LAK on r²SCAN geometries gives a Ga atom (bonded to 4 O at 1.82 to 1.85 Å) in low-density amorphous InGaZnO$_4$ (5.53 g/cm³) (defect-free, quenched sample 3) (remark: such values missed their lab check; a learned potential made the glass) a ⁷¹Ga quadrupolar coupling constant C_Q of 11.5 MHz.